Calculated properties

Ba₂Pd₆CuP (barium palladium copper phosphide) [R-3m] was studied in r²SCAN, where its computed band gap equals 0.00 eV.
Rh substituting for Nb in NbTe4 [C2/c] (1 in 8) was studied in GGA-PBEsol, where its lattice constant a equals 9.173 Å, its lattice constant b equals 9.165 Å, its lattice constant c equals 6.866 Å, its mean distance from the doped site to its 8 nearest neighbours equals 2.909 Å and its change in volume per atom equals 0.209 %.
Within GGA-PBEsol, the (010) face of NbRu₂NiAl₂ intermetallic [Amm2] (6.3 Å thick) is found to have a work function of 4.65 eV.
CaMgAu2 [P4/mmm] was studied in PET-OMAD-S (machine-learned potential) (remark: without LO-TO splitting), where its highest zone-center phonon frequency equals 239 cm-1.
Within SOGGA, Cu substituting for Au in UAu2Sn [R-3m] (1 in 16) is found to have a density of states within about 0.4 eV of the Fermi level of 1.684 states/eV per atom, a spin polarisation near the Fermi level of 0.22 %, a net spin moment of the cell of 0.109 μB and a largest spin moment on one atom of 2.103 μB.
Within MACE-MPA-0 (machine-learned potential), KNaO₄RbRe [I-4] (remark: doubtful: the cell and its end members may not have kept one structure) is found to have an energy of mixing from RbK2ReO4 and RbNa2ReO4 in the I-4 structure of -20.66 meV/atom.
BaSrMg₅Ag₅ intermetallic [Pmmm] was studied in WC, where its density of states within about 0.4 eV of the Fermi level equals 0.508 states/eV per atom and its energy of mixing from Sr2Mg5Ag5 and Ba2Mg5Ag5 in the Pmmm structure equals 0.953 meV/atom.
The (110) face of TiV₂Ir intermetallic [Ama2] (3.9 Å thick) was studied in vdW-DF-C09, where its density of states within about 0.2 eV of the Fermi level equals 1.311 states/eV per atom.
Within GGA-PBEsol, NbNi5 [F-43m] is found to have a formation energy of -0.22 eV/atom.
Within r²SCAN, CdPb₂SeTe₂ (11-20) [P3m1] (6.6 Å thick) is found to have an electron affinity of 4.12 eV.
The (001) surface of CmAs [Fm-3m] (5.8 Å film) was studied in GGA-PBEsol, where its mean distance to the nearest neighbour equals 2.871 Å, its distance between the film's outermost nuclei equals 3.015 Å and its shortest distance between two atoms equals 2.871 Å.
Br_Se (site 2 of 2) in S₅Se₃Zn₈ [Pmm2] (on 1 of 6 sublattice sites) was studied in r²SCAN, where its lattice constant a equals 3.901 Å, its lattice constant b equals 15.75 Å, its lattice constant c equals 5.512 Å, its mean distance from the doped site to its 4 nearest neighbours equals 2.651 Å and its change in volume per atom equals 2.243 %.